According to PET-MAD-S 1.6 (machine-learned potential), In3P2As (C222) has an atomic volume of 26.6 A^3/atom. According to LDA, PbHgSTe (R3m) has an atomic volume of 32.5 A^3/atom.